Q: What does DFT-r2SCAN give for monoclinic AgCuK₄Cs₆Sb₄ [P2/m] (remark: doubtful)?
A: The hole effective mass (harmonic mean over directions) is 1.283 m₀.